formula	space group	system	method	remark	activation energy for diffusion with a frozen-in vacancy concentration [eV]
RhSi	Pnma	lanthanum diffusion via vacancies, on Si's site, paired with a vacancy of Si, axes b < a < c	PBEsol on r2SCAN geometries	the same calculation in r2SCAN missed its lab check; may not be converged with the cell's size	0.24
Ni₃Si	Pm-3m	tin diffusion via vacancies, starting from Sn on Ni's site and a vacancy of Ni, whose lowest pair has Sn moved to Si's site	optB86b-vdW on r2SCAN geometries	the same calculation in r2SCAN missed its lab check; an upper bound	0.61
V₂N	P-31m	osmium diffusion via vacancies, on V's site, paired with a vacancy of V	RPBE on r2SCAN geometries	the same calculation in r2SCAN missed its lab check	2.32
MoSi₂	I4/mmm	magnesium diffusion via vacancies, on Si's site, paired with a vacancy of Si	RPBE on r2SCAN geometries	the same calculation in r2SCAN missed its lab check; may not be converged with the cell's size	0.85
TiC	Fm-3m	iron diffusion via vacancies, on C's site, paired with a vacancy of C	PBEsol on r2SCAN geometries	the same calculation in r2SCAN missed its lab check; a lower path may be missing	1.82
NbB₂	P6/mmm	zinc diffusion via vacancies, on Nb's site, paired with a vacancy of Nb	optB86b-vdW on r2SCAN geometries	the same calculation in r2SCAN missed its lab check; an upper bound	5.16
TiSi₂	Cmcm	iridium diffusion via vacancies, on Ti's site, paired with a vacancy of Ti, axes a < c < b	r²SCAN	this method missed its lab check	3.92
MoP	P-6m2	iron diffusion via vacancies, on Mo's site, paired with a vacancy of Mo	optB86b-vdW on r2SCAN geometries	the same calculation in r2SCAN missed its lab check	3.71
ScAl	Pm-3m	sodium diffusion via vacancies, on Al's site, paired with a vacancy of Al	RPBE on r2SCAN geometries	the same calculation in r2SCAN missed its lab check; the whole cell distorts, so it may depend on the cell's size; an upper bound	2.55